Calculated properties

We ran hybrid DFT (HSE06) on interstitial C in rhombohedral YOF (space group R-3m) and found that its distance between C and its nearest neighbor O in the +4 charge state is 1.27 Å, its distance between C and its nearest neighbor O in the +2 charge state is 1.33 Å, its distance between C and its nearest neighbor O in the +1 charge state is 1.42 Å and its distance between C and its nearest neighbor O in the 0 charge state is 1.52 Å.
We ran transition-state theory on ωB97M-V//r2SCAN+rVV10 on HfCl4 adsorbed on a full inhibitor layer of acetic acid (bound by AcOH + OH* → C2H3O2* + H2O; 4.1 per nm²), less one molecule per cell, on a-TiO2 (4.1 OH/nm²) (supercell area of 1.46 nm²) (remark: not checked against measurements; one patch of a glass that a learned potential made; with estimated vibrations) and found that its activation energy of non-dissociative desorption at 250 °C (Arrhenius) is 1.26 eV, its log10[k_des,mol (s⁻¹)] at 150 °C is 2.4, its log10[k_des,mol (s⁻¹)] at 250 °C is 5.2 and its log10[k_des,mol (s⁻¹)] at 350 °C is 7.2.
We ran hybrid DFT (HSE06) on Fe at the Hf position in baddeleyite-type HfO2 (net spin moment: 4 μB for charge 0, 5 μB for charge -1) (remark: the spin is unsure; such energies were too low in their lab check) and found that its vertical transition energy for radiative electron capture, initial charge state 0 is 3.79 eV.
We ran hybrid DFT (HSE06) on the Si–vacancy complex (Si_{Ga}–V_{Ga}) in GaN (charge 0, spin 1, about C1 symmetry, nucleus: Ga with 4 N at 1.91 to 1.99 Å, 5.15 Å from the atom with the most spin) (remark: the ground state is unsure; the isotropic part lacks core polarization) and found that its principal value of A(⁶⁹Ga) closest to zero is -53.9 MHz, its ⁶⁹Ga principal hyperfine coupling constant (second largest in magnitude) is -55.3 MHz and its ⁶⁹Ga principal hyperfine coupling constant (largest in magnitude) is -55.8 MHz.
When the recoil ejection of Si from the surface of Si(111) with a monolayer of H in on-top sites (one per top-layer Si) (kick along the outward normal to the Si atom, which has 4 Si-Si bonds to the surface and lies 2.26 Å below the highest atom, 1.15 nm² cell at 0 K, one trajectory after a recoil of 13.28 eV) is calculated with r2SCAN molecular dynamics, the peak restoring force on Si is 3.49 eV/Å, the Si rise at F_max is 0.63 Å, the angle between the flight direction and the surface normal as the Si comes clear is 8 °, the kinetic energy of the outgoing silicon atom transverse to the surface normal as it comes free is 0.01 eV, the kinetic energy of the substrate when Si clears the surface is 1.15 eV and the max atomic displacement (slab atoms, at the time of Si escape) is 1.48 Å.
We ran harmonic transition-state theory on optB88-vdW//rev-vdW-DF2 on the reaction TiCpCl* → TiCl* + (Cp)* on Al-terminated Al3Ti(110) (remark: the same calculation in rev-vdW-DF2 missed its lab check on barriers; only an estimate, as no saddle converged) and found that its log₁₀ of the forward rate constant k_f (s⁻¹) at 200 °C is -3.4, its log₁₀ of the forward rate constant k_f (s⁻¹) at 300 °C is -0.5, its log₁₀ of the forward rate constant k_f (s⁻¹) at 400 °C is 1.5 and its log10 of the site-normalized backward rate constant in s⁻¹ at unit coverages, 300 °C is 8.5.
We ran rev-vdW-DF2 on Cl2 adsorbed on the clean Ru(0001) surface (coverage 0.99 per nm², reacted: split into 2 × Cl (on Ru), 1 Cl-Cl bond opened) and found that its closest bonding distance of adsorbate Cl to surface Ru is 2.47 Å.
When the reaction MoO2Cl* + H2 → MoHOCl(OH)* on amorphous Ta2O5 with an OH density of 4.7 per nm², holding the product of O-H* + MoO2Cl2 → O-MoO2Cl* + HCl (supercell area of 1.27 nm²) is calculated with r2SCAN+rVV10 (remark: not checked against measurements; one patch of a glass that a learned potential made; the adsorbed and transition states count from slightly different forms of the surface; the precursor's own reaction is doubtful; the reference surface relaxed to a lower form; the slab has a lower form), the energy barrier with respect to the adsorbed state is 1.52 eV.
We ran r2SCAN+rVV10//rev-vdW-DF2 on the decomposition of adsorbed SiHN(C(CH3)(NCH(CH3)2))(CH(CH3)2) to adsorbed N,N'-diisopropylacetamidinate and adsorbed SiH on Co(0001) (iPr-amd: N,N'-diisopropylacetamidinate) (remark: not checked against measurements; its magnetic state may differ from rev-vdW-DF2's) and found that its reaction energy with each species adsorbed separately is -0.07 eV.
When Fe(C2H3N3)(H2O)5²⁺ (aq) (octahedral, quintet, ligand bound by 1 ring N, protonated at ring N; ligand, in any protonation state: 1,2,4-triazole) is calculated with B3LYP-D4/C-PCM with no outer waters, the distance from the most positive H to its bonded O atom is 0.971 Å, the ZPE correction is 478.5 kJ mol⁻¹ and the CN of Fe is 6.
When the reaction N-H* + SiCl4 → N-SiCl3* + HCl on amorphous Si3N4 with 4.3 NH2 and 4.3 NH per nm² (1.16 nm² cell, gas at 10 Pa) is calculated with transition-state theory on r2SCAN+rVV10 (remark: this method missed its lab check on sticking probabilities; includes a surface proton's move; its edge-sharing tetrahedra may be unusually reactive; one patch of a glass that a learned potential made; the adsorbed by-product has given its proton to another atom; the slab has a lower form), the log10 of the net turnover frequency in s⁻¹ at 150 °C, neglecting competing reactions is 3.5, the log10 of the net turnover frequency in s⁻¹ at 250 °C, neglecting competing reactions is 2.9, the log10 of the net turnover frequency in s⁻¹ at 350 °C, neglecting competing reactions is 2.5 and the log10 of the net turnover frequency in s⁻¹ at 450 °C, neglecting competing reactions is 2.2.
We ran HSE06 on r2SCAN+rVV10 geometries on Ca-Si co-doped wurtzite AlN with 16.7% Ca and 16.7% Si on the cation sites (fully relaxed, single Al32Ca8Si8N48 SQS) (remark: this method missed its lab check) and found that its calculated E_g (counting any defect levels) is 3.68 eV.